When p-type carriers in Br6 Dy1 Li1 Rb2 in Fm$\bar{3}$m is calculated with hybrid DFT (HSE06), the peak relaxation-time-normalized power factor at 300 K is 27 ×10¹⁰ W/(m K² s), the peak relaxation-time-normalized power factor at 600 K is 51 ×10¹⁰ W/(m K² s) and the peak relaxation-time-normalized power factor at 900 K is 66 ×10¹⁰ W/(m K² s).